compound  space group  case  theory  remark  surface energy referenced to the bulk and molecular H<sub>2</sub> [J/m^2]
ordered Si<sub>0.5</sub>Ge<sub>0.5</sub>  P-6m2  (0001) surface plane, H-terminated 6.5 Å slab  r2SCAN  -  0.273
hexagonal-diamond Ge  P6<sub>3</sub>/mmc  (11-20) surface plane, H-terminated 8.1 Å slab  PBE  -  0.309
Si-I  -  (001) surface plane, H-terminated 9.6 Å slab  AM05  doubtful: it includes the strain energy of another functional's geometry  0.491